Simulation summary

According to HISS, calcium manganese fluoride (CaMnF$_6$) in R$\bar{3}$ (uniaxial strain ε = -4.5% along [0001]) (remark: without LO-TO splitting) has a highest phonon wavenumber at q = 0 (without LO–TO splitting) of 682 cm⁻¹.
At the hybrid DFT (HSE06) level, Sr2SnF8 in C2/m shows a wavenumber of the lowest-lying optical phonon at the Brillouin zone centre (negative if imaginary) of 91.34 cm⁻¹.